According to Boltzmann transport at a constant relaxation time (r2SCAN's bands fitted to HSE06's, with spin-orbit coupling), Mo₃Se₂S₄ (#15) (temperature: 600, bands: hse06, doping: 21) has a CRTA Seebeck coefficient α at a p-type doping level of 10²¹ cm⁻³ and 600 K of 78 μV/K, a hole conductivity effective mass at p = 10²¹ cm⁻³ and 600 K of 1.00 m_0, a Fermi surface complexity factor at a hole concentration of 10²¹ cm⁻³ and 600 K of 1.6, a p-type power factor maximised over carrier concentration at 600 K for a 10 fs scattering time of 12.4 μW/(cm K²), a doping-optimized p-type power factor along the most favorable axis at 600 K for a 10 fs scattering time of 19.7 μW/(cm K²) and a ratio of the maximum p-type power factor along the best axis to the worst-axis power factor at the same carrier concentration and 600 K of 4.7.

At the a constant relaxation time in r2SCAN with spin-orbit coupling level, K₂NaP (potassium sodium phosphide) (#216) (temperature: 600, doping: 21) shows a CRTA Seebeck coefficient α at a p-type doping level of 10²¹ cm⁻³ and 600 K of 251 μV/K.

According to a constant relaxation time in r2SCAN with spin-orbit coupling, CuCl (copper(I) chloride) (#164) (temperature: 600, doping: 21) has a CRTA Seebeck coefficient α at a p-type doping level of 10²¹ cm⁻³ and 600 K of 298 μV/K.

At the Boltzmann transport at a constant relaxation time (r2SCAN's bands fitted to HSE06's, with spin-orbit coupling) level, NaCuH2 (I-42d) (temperature: 600, bands: hse06, doping: 21) shows a CRTA Seebeck coefficient α at a p-type doping level of 10²¹ cm⁻³ and 600 K of 78 μV/K, a hole conductivity effective mass at p = 10²¹ cm⁻³ and 600 K of 1.05 m_0, a Fermi surface complexity factor at a hole concentration of 10²¹ cm⁻³ and 600 K of 1.5, a p-type power factor maximised over carrier concentration at 600 K for a 10 fs scattering time of 14.6 μW/(cm K²), a doping-optimized p-type power factor along the most favorable axis at 600 K for a 10 fs scattering time of 16.5 μW/(cm K²) and a ratio of the maximum p-type power factor along the best axis to the worst-axis power factor at the same carrier concentration and 600 K of 1.4.